Formula	Case	Functional	Remark	Result
Be/Ti co-substituted wurtzite AlN with cation-site fractions of 12.5% Be and 12.5% Ti	stress-free, one quasi-random Al36Be6Ti6N48 cell, single domain	HSE	not checked against measurements	stress-form piezoelectric constant (e33) 2.18 C m⁻²; stress-form piezoelectric constant (e31) -0.54 C m⁻²; stress-form piezoelectric constant (e15) -0.17 C m⁻²; e31,f -1.51 C m⁻²
wurtzite ZnO doped with 25% Ca on the cation sites	stress-free, one quasi-random Zn36Ca12O48 cell, single domain	r2SCAN+rVV10	not checked against measurements	stress-form piezoelectric constant (e33) 1.83 C m⁻²; stress-form piezoelectric constant (e31) -0.64 C m⁻²; stress-form piezoelectric constant (e15) -0.45 C m⁻²; e31,f -2.01 C m⁻²
HfO2 (polar orthorhombic Pca2₁) doped with Mg on 3.12% of the cation sublattice and charge-balanced by vacancies on 1.56% of O sites	(001) film at +2% biaxial strain, one quasi-random Hf31MgO63 cell, single domain, axis 1 the long one and 3 along the polarization as counted from fluorite	DFT-LDA	not checked against measurements	stress-form piezoelectric constant (e33) -1.91 C m⁻²; stress-form piezoelectric constant (e31) -2.16 C m⁻²; stress-form piezoelectric constant (e32) -1.58 C m⁻²; stress-form piezoelectric constant (e15) -0.43 C m⁻²; stress-form piezoelectric constant (e24) 0.51 C m⁻²
polar orthorhombic (Pca21) ZrO2 with Y on 3.12% of the cation sites and V on 3.12% of the cation sites	stress-free, one quasi-random Zr30YVO64 cell, single domain, axis 1 the long one and 3 along the polarization as counted from fluorite	r2SCAN+rVV10	not checked against measurements	stress-form piezoelectric constant (e33) -1.81 C m⁻²; stress-form piezoelectric constant (e31) -2.20 C m⁻²; stress-form piezoelectric constant (e32) -2.10 C m⁻²; stress-form piezoelectric constant (e15) -0.38 C m⁻²; stress-form piezoelectric constant (e24) 0.74 C m⁻²
wurtzite GaN doped with 50% Lu on the cation sites	stress-free, one quasi-random Ga24Lu24N48 cell, single domain	HSE	not checked against measurements	stress-form piezoelectric constant (e33) 2.33 C m⁻²; stress-form piezoelectric constant (e31) -0.58 C m⁻²; stress-form piezoelectric constant (e15) -0.17 C m⁻²; e31,f -2.26 C m⁻²
wurtzite Al0.67Sc0.33N with Ga on 8.33% of the cation sites	(0001) film at +2% biaxial strain, one quasi-random Al28Sc16Ga4N48 cell, single domain	DFT-LDA	not checked against measurements	stress-form piezoelectric constant (e33) 3.67 C m⁻²; stress-form piezoelectric constant (e31) -0.81 C m⁻²; stress-form piezoelectric constant (e15) -0.15 C m⁻²; e31,f -4.26 C m⁻²
polar orthorhombic (Pca21) Hf0.5Zr0.5O2 with Lu on 12.5% of the cation sites and Ta on 12.5% of the cation sites	stress-free, one quasi-random Hf12Zr12Lu4Ta4O64 cell, single domain, axis 1 the long one and 3 along the polarization as counted from fluorite	HSE	not checked against measurements	stress-form piezoelectric constant (e33) -1.42 C m⁻²; stress-form piezoelectric constant (e31) -2.30 C m⁻²; stress-form piezoelectric constant (e32) -1.63 C m⁻²; stress-form piezoelectric constant (e15) -0.38 C m⁻²; stress-form piezoelectric constant (e24) 0.59 C m⁻²
Zn/Ge co-substituted wurtzite GaN with cation-site fractions of 8.33% Zn and 8.33% Ge	stress-free, one quasi-random Ga40Zn4Ge4N48 cell, single domain	HSE	not checked against measurements	stress-form piezoelectric constant (e33) 0.72 C m⁻²; stress-form piezoelectric constant (e31) -0.41 C m⁻²; stress-form piezoelectric constant (e15) -0.28 C m⁻²; e31,f -0.59 C m⁻²